AuCu3-type YPd3, wavelength: 633, thickness: 10 / PBE, from the optical spectrum / plasma energy of the free electrons 4.54 eV
Li3Mg4Ge4 [P-43m] / r2SCAN, from the optical spectrum / plasma energy of the free electrons 3.90 eV
Ag2ZnCl6 [C222] / r2SCAN+rVV10, from the optical spectrum / plasma energy of the free electrons 2.68 eV
strontium diazenide [I4/mmm] / r2SCAN, from the optical spectrum / plasma energy of the free electrons 5.12 eV
YPd2In [P63/mmc] / r2SCAN, from the optical spectrum / plasma energy of the free electrons 5.26 eV
YCBr [C2/m] / r2SCAN+rVV10, from the optical spectrum / plasma energy of the free electrons 3.77 eV
Zr3CdC [Pm-3m] / r2SCAN, from the optical spectrum / plasma energy of the free electrons 3.70 eV
LiAg4SbO4 [P2/c] / r2SCAN+rVV10, from the optical spectrum / plasma energy of the free electrons 2.96 eV
Th5SbTe4 [I4/m] / r2SCAN, from the optical spectrum / plasma energy of the free electrons 5.03 eV
BaNb3O7 [I-4m2] / r2SCAN, from the optical spectrum / plasma energy of the free electrons 4.35 eV
BaZn2 [P6/mmm] / r2SCAN, from the optical spectrum / plasma energy of the free electrons 4.72 eV
CaTi2Al14Si6 [Fd-3m], wavelength: 555, thickness: 10 / PBEsol, from the optical spectrum / plasma energy of the free electrons 3.73 eV
Ba8Pt3As [P-3m1], wavelength: 633, thickness: 200 / PBEsol, from the optical spectrum / plasma energy of the free electrons 1.56 eV
BaNi2Sb2 [I4/mmm] / r2SCAN+rVV10, from the optical spectrum / plasma energy of the free electrons 4.19 eV
Ir4PtBe7 [P4/mmm], wavelength: 633, thickness: 10 / r2SCAN+rVV10, from the optical spectrum / plasma energy of the free electrons 6.48 eV
Y3AsS2 [P-3m1], wavelength: 633, thickness: 200 / PBEsol, from the optical spectrum / plasma energy of the free electrons 4.98 eV
zirconium silicon telluride [P4/nmm], wavelength: 633, thickness: 10 / PBEsol, from the optical spectrum / plasma energy of the free electrons 2.14 eV
Tl2Ta3S6 [R32] / r2SCAN+rVV10, from the optical spectrum / plasma energy of the free electrons 2.16 eV
Na3Li2Hg3 [P63/mcm] / r2SCAN, from the optical spectrum / plasma energy of the free electrons 4.71 eV
ScCoNiSi2 [I-4m2], wavelength: 633, thickness: 10 / PBEsol, from the optical spectrum / plasma energy of the free electrons 3.31 eV
Ba2MgGe2 [P4/mbm] / r2SCAN+rVV10, from the optical spectrum / plasma energy of the free electrons 2.18 eV
Na3RhSi [P4/nmm] / r2SCAN, from the optical spectrum / plasma energy of the free electrons 3.66 eV
Ti2CBr2 [P-3m1] / r2SCAN+rVV10, from the optical spectrum / plasma energy of the free electrons 2.16 eV
Nb6PdSn [Pm-3], wavelength: 633, thickness: 10 / r2SCAN, from the optical spectrum / plasma energy of the free electrons 3.51 eV